Simulation summary

HfBr2 (hafnium dibromide) (space group R3m)
functional: G0W0@r2SCAN
onset of fast impact ionization (II) by conduction electrons in one-shot GW: 3.01 eV
theoretical G₀W₀ QP energy gap taken as input to the ionization rates: 1.23 eV
G0W0 onset of fast hole-initiated impact ionisation: 6.0 eV
G_0W_0 lifetime τe at E − E_CBM = 15 eV: 0.54 fs

VCa2O3 (space group Immm)
functional: r2SCAN
theoretical density: 3.87 g/cm3
ΔE vs. competing phases: 72 meV atom⁻¹
E_coh: 5.73 eV atom⁻¹